First-principles data

At the DFT (PBEsol) level, the (010) face of NaSO2Br (P21/m) (8.2 Å thick film) shows an electron affinity of 5.00 eV.

According to DFT (LDA), the (010) surface of Al2Te3 (Cc) (6.3 Å film) has an electron affinity of 4.08 eV.

According to SCAN, the (100) face of GeSi5 (Pmn21) (slab thickness 7.7 Å, H-passivated) has an electron affinity of 3.41 eV.

At the DFT (PBEsol) level, the (10-11) face of strontium monoxide (SrO) (P63/mmc) (6.0 Å thick film) shows an electron affinity of 2.78 eV. When SrO (Fm-3m) is measured, the electron affinity is 1 eV.

At the HSEsol level, the (001) face of Y2NiF8 (C2/m) (8.6 Å thick film) shows an electron affinity of 1.83 eV.

At the DFT (PBEsol) level, the (010) face of Sn3Ge2Si (Cm) (slab thickness 6.4 Å, H-passivated) shows an electron affinity of 3.50 eV.

At the hybrid DFT (HSE06) level, the (010) face of ordered Mg0.5Zn0.5Se0.75Te0.25 (Cm) (10.4 Å thick film) shows an electron affinity of 3.29 eV.

According to DFT (PBEsol), a neutral Ca vacancy (VCa) in a sheet of Ca2PbBr6 (27-atom supercell) has an electron affinity of 6.54 eV.